Calculated properties

α-quartz SiO2 [P3221], Sn on Si's site next to a vacancy of O, charge +1, spin 1/2, about C1 symmetry, nucleus: Si with 4 O at 1.60 to 1.62 Å, 3.31 Å from the atom with the most spin
functional: PBEsol on HSE06 geometries
remark: this charge is never the stable one; the isotropic part lacks core polarization
isotropic hyperfine constant a(²⁹Si): -26.0 MHz
anisotropic ²⁹Si hyperfine constant b (A∥ = a + 2b): -2.15 MHz